DFT results

When orthorhombic IrRuSi₂ [#31] is calculated with HISS, the density of states N(E) averaged over approximately E_F ± 0.2 eV is 0.141 states/eV per atom.
We ran PET-OMat-S (machine-learned potential) on FeGeF6 [R-3] and found that its volume per atom is 13 Å3/atom.